First-principles data

r2SCAN-D4//ωB97X-D3(BJ) run on reaction CHBr2(g) + e⁻ → CHBr⁺(g) + Br⁻(g) + e⁻ (remark: not checked against measurements) finished: thermochemical threshold at 0 K = 8.76 eV
r2SCAN-D4//ωB97X-D3(BJ) run on EI fragmentation pathway CrH + e⁻ → Cr⁺ + H + 2e⁻ (gas phase) (remark: not checked against measurements) finished: thermochemical threshold at 0 K = 9.52 eV
B2GP-PLYP-D3(BJ)//ωB97X-D3(BJ) run on gas-phase dissociative ionization e⁻ + RuCpCl(CO)2 → RuCpCl(CO)⁺ + CO + 2 e⁻ (remark: not checked against measurements) finished: thermochemical threshold at 0 K = 9.67 eV
PBE0-D3(BJ)//ωB97X-D3(BJ) run on the gas-phase dissociative ionization e⁻ + CoH(CO)4 → CoH(CO)3⁺ + CO + 2 e⁻ (remark: not checked against measurements; the double hybrid and the other functionals disagree) finished: thermochemical threshold at 0 K = 9.02 eV
ωB97M-V//ωB97X-D3(BJ) run on gas-phase dissociative attachment (e + ZrCl2(OH) → OH⁻ + ZrCl2) (remark: not checked against measurements) finished: thermochemical threshold at 0 K = 4.00 eV
ωB97M-V//ωB97X-D3(BJ) run on WO2⁺ + S + 2e⁻ channel in electron ionization of gaseous WO2S (remark: not checked against measurements) finished: thermochemical threshold at 0 K = 13.14 eV
r2SCAN-D4//ωB97X-D3(BJ) run on electron-induced heterolytic cleavage of gas-phase Ir(NH2) into the Ir cation and the NH2 anion (remark: not checked against measurements; a ground state's spin is unsure) finished: thermochemical threshold at 0 K = 11.51 eV
r2SCAN-D4//ωB97X-D3(BJ) run on gas-phase dissociative ionization e⁻ + AlH2(NMe2) → AlH2 + NMe2⁺ + 2 e⁻ (remark: not checked against measurements; a ground state's spin is unsure; the ion is taken intact, though it has a lower isomer) finished: thermochemical threshold at 0 K = 12.38 eV
CCSD(T)//ωB97X-D3(BJ) run on the gas-phase dissociative ionization e⁻ + BMe2(NMe3) → BMe2⁺ + NMe3 + 2 e⁻ (remark: not checked against measurements) finished: thermochemical threshold at 0 K = 7.20 eV
PBE0-D3(BJ)//ωB97X-D3(BJ) run on gas-phase dissociative electron attachment e⁻ + GeMe3(OSiMe3) → GeMe3⁻ + OSiMe3 (remark: not checked against measurements) finished: thermochemical threshold at 0 K = 3.51 eV
PBE0-D3(BJ)//ωB97X-D3(BJ) run on gas-phase DEA channel SiH3(NSi2H6) + e⁻ → SiH3⁻ + NSi2H6 (remark: not checked against measurements) finished: thermochemical threshold at 0 K = 3.13 eV
B2GP-PLYP-D3(BJ)//ωB97X-D3(BJ) run on gas-phase dissociative attachment (e + Fe(OAc)2 → OAc⁻ + Fe(OAc)) (remark: not checked against measurements; a ground state's spin is unsure) finished: thermochemical threshold at 0 K = 1.70 eV
B2GP-PLYP-D3(BJ)//ωB97X-D3(BJ) run on ZrCl3⁺ + Br + 2e⁻ channel in electron ionization of gaseous ZrCl3Br (remark: not checked against measurements) finished: thermochemical threshold at 0 K = 12.14 eV
B2GP-PLYP-D3(BJ)//ωB97X-D3(BJ) run on electron-attachment-induced dissociation of gaseous TaO into O⁻ and a neutral tantalum atom (remark: not checked against measurements; includes a large, rough spin-orbit shift; an atom's spin-orbit lowering may be too small) finished: thermochemical threshold at 0 K = 6.68 eV
CCSD(T)//ωB97X-D3(BJ) run on the gas-phase dissociative ionization e⁻ + Si(nBu)F2 → SiF2⁺ + nBu + 2 e⁻ (remark: not checked against measurements) finished: thermochemical threshold at 0 K = 12.39 eV
PBE0-D3(BJ)//ωB97X-D3(BJ) run on dissociative attachment of an electron to an isolated AlBr3(thf) molecule to give AlBr2(thf) and an atomic bromine anion, thf: tetrahydrofuran (remark: not checked against measurements) finished: thermochemical threshold at 0 K = 1.22 eV
CCSD(T)//ωB97X-D3(BJ) run on gas-phase dissociative electron attachment e⁻ + HNEtMe → CH3NHCHCH3 + H⁻, parent molecule: ethylmethylamine (remark: not checked against measurements) finished: thermochemical threshold at 0 K = 3.15 eV
CCSD(T)//ωB97X-D3(BJ) run on P(NH2)⁺ + H + 2e⁻ channel in electron ionization of gaseous PH(NH2) (remark: not checked against measurements; a structure keeps a stray imaginary mode) finished: thermochemical threshold at 0 K = 10.69 eV
PBE0-D3(BJ)//ωB97X-D3(BJ) run on dissociative electron attachment to gas-phase AsH2(NH2) yielding H⁻ and AsH(NH2) (remark: not checked against measurements) finished: thermochemical threshold at 0 K = 2.20 eV
CCSD(T)//ωB97X-D3(BJ) run on gas-phase dissociative ionization e⁻ + ReO(OMe) → Re(OMe) + O⁺ + 2 e⁻ (remark: not checked against measurements; some of this molecule's thresholds have a large triples correction) finished: thermochemical threshold at 0 K = 20.54 eV
CCSD(T)//ωB97X-D3(BJ) run on the gas-phase dissociative electron attachment e⁻ + LaCl2(NCO) → LaCl(NCO)⁻ + Cl (remark: not checked against measurements) finished: thermochemical threshold at 0 K = 3.73 eV
ωB97M-V//ωB97X-D3(BJ) run on gas-phase dissociative ionization e⁻ + SiF3(NEt2) → SiF3⁺ + NEt2 + 2 e⁻ (remark: not checked against measurements) finished: thermochemical threshold at 0 K = 13.57 eV
B2GP-PLYP-D3(BJ)//ωB97X-D3(BJ) run on reaction SFCl(g) + e⁻ → SF⁺(g) + Cl⁻(g) + e⁻ (remark: not checked against measurements) finished: thermochemical threshold at 0 K = 9.22 eV
B2GP-PLYP-D3(BJ)//ωB97X-D3(BJ) run on dissociative electron ionisation of an isolated CCl2BrI molecule giving neutral CCl2I, Br⁺ and 2 outgoing electrons (remark: this method's mean absolute error is over its lab check's limit) finished: thermochemical threshold at 0 K = 13.86 eV
r2SCAN-D4//ωB97X-D3(BJ) run on gas-phase dissociative ionization e⁻ + Mo(CO)3(PMe3) → Mo(CO)2(PMe3)⁺ + CO + 2 e⁻ (remark: not checked against measurements) finished: thermochemical threshold at 0 K = 8.70 eV
r2SCAN-D4//ωB97X-D3(BJ) run on reaction CF3OCH3(g) + e⁻ → CF3OCH2⁺(g) + H⁻(g) + e⁻, parent molecule: methyl trifluoromethyl ether (remark: not checked against measurements) finished: thermochemical threshold at 0 K = 11.62 eV
r2SCAN-D4//ωB97X-D3(BJ) run on the gas-phase dissociative electron attachment e⁻ + Rh(Me-amd)(cod) → Rh(Me-amd)⁻ + cod, Me-amd: N,N'-dimethylacetamidinato, cod: 1,5-cyclooctadiene (remark: not checked against measurements; a ground state's spin is unsure) finished: thermochemical threshold at 0 K = 3.64 eV
r2SCAN-D4//ωB97X-D3(BJ) run on CH3⁺ + H + 2e⁻ channel in electron ionization of gaseous CH4 finished: thermochemical threshold at 0 K = 14.40 eV
B2GP-PLYP-D3(BJ)//ωB97X-D3(BJ) run on dissociative electron attachment to gas-phase GeF(NH2)3 yielding F⁻ and Ge(NH2)3 (remark: not checked against measurements) finished: thermochemical threshold at 0 K = 2.26 eV
PBE0-D3(BJ)//ωB97X-D3(BJ) run on gas-phase dissociative electron attachment e⁻ + MoOCl(OMe) → MoO(OMe) + Cl⁻ (remark: not checked against measurements) finished: thermochemical threshold at 0 K = 0.77 eV
CCSD(T)//ωB97X-D3(BJ) run on gas-phase ion-pair formation e⁻ + SiH2(NEt2) → SiH(NEt2)⁺ + H⁻ + e⁻ (remark: not checked against measurements) finished: thermochemical threshold at 0 K = 9.24 eV
ωB97M-V//ωB97X-D3(BJ) run on gas-phase dissociative electron attachment e⁻ + Si(NH2)(NMe2) → Si(NH2) + NMe2⁻ (remark: not checked against measurements) finished: thermochemical threshold at 0 K = 3.31 eV